Computed values

r2SCAN run on FePd5As (iron palladium arsenide) (P4/mmm), (113) facet finished: vacuum work function = 4.9 eV